First-principles data

Calculations on tetragonal TaHf4N4 (I4/m) with WC yield a theoretical band gap of 0.0 eV.